Calculated properties

| compound | case | method | remark | log10 A (s⁻¹), reaction from the adsorbed state, 250 °C | log10(k/s⁻¹) from the adsorbed state at 250 °C |
|---|---|---|---|---|---|
| clean Ru(0001) surface | reaction [CHO2]* + HfCp(NMe2)3 → NMe2* + [CHO2]Hf(C5H5)(NMe2)2* (HfCp(NMe2)3 = (cyclopentadienyl)tris(dimethylamido)hafnium) at a full inhibitor layer of HCOOH (bound by HCOOH → CHO2* + ½ H2; 7.6 per nm²), less one molecule per cell,, surface cell area 1.57 nm², p = 10 Pa | transition-state theory on r2SCAN+rVV10 | not checked against measurements; with estimated vibrations | 8.4 | -12.9 |
| amorphous Al2O3 with 7.2 OH per nm² | reaction HfCp2Me2 → Hf(C5H5)2Me* + Me* (HfCp2Me2 = bis(cyclopentadienyl)dimethylhafnium), 1.11 nm² cell, gas at 10 Pa | transition-state theory on r2SCAN+rVV10 | this method missed its lab check on sticking probabilities; includes a surface proton's move; one patch of a glass that a learned potential made; other bonds change too; the slab has a lower form; with estimated vibrations | 13.0 | 2.3 |
| clean W(110) surface | reaction [C4H7O]* + Ru(EtCp)2 → EtCp* + [C4H7O]Ru(EtCp)* (Ru(EtCp)2 = bis(ethylcyclopentadienyl)ruthenium) at a full inhibitor layer of butanal (bound by butanal → C4H7O* + ½ H2; 4.0 per nm²), surface cell area 1.48 nm², p = 10 Pa | transition-state theory on r2SCAN+rVV10 | not checked against measurements; from a constrained structure, not a true saddle; with estimated vibrations | 12.6 | -38.3 |
| amorphous SiO2 with 4.1 OH/nm² | reaction Ru(tmm)(CO)3 → Ru(tmm)(CO)2* + CO (Ru(tmm)(CO)3 = tricarbonyl(trimethylenemethane)ruthenium) at a full inhibitor layer of acetic acid (bound by AcOH + OH* → C2H3O2* + H2O; 3.4 per nm²), surface cell area 1.45 nm², p = 10 Pa | transition-state theory on r2SCAN+rVV10 | not checked against measurements; from a constrained structure, not a true saddle; one patch of a glass that a learned potential made; the constraint may raise the top; the slab has a lower form; with estimated vibrations | 11.9 | -7.6 |